Q: What does PET-OMAD-S (machine-learned potential) give for Be2Zn3S4Te in R3m?
A: The G_VRH is 37.18 GPa, the polycrystalline Young's modulus (Hill) is 95.62 GPa, the C11 is 125.3 GPa, the C12 is 52.82 GPa, the C13 is 41.61 GPa and the C33 is 147.3 GPa.

Q: What does PBEsol give for HfMnRhCu in P-42m?
A: The volume is 15 Å³ per atom.

Q: What does PET-OMat-S (machine-learned potential) give for Ta2Ir3Co3 in Pm (remark: without LO-TO splitting)?
A: The highest optical phonon frequency at Γ is 243 cm^-1.

Q: What does PBEsol give for MgZnO2 in Pm?
A: The volume is 12 Å³ per atom.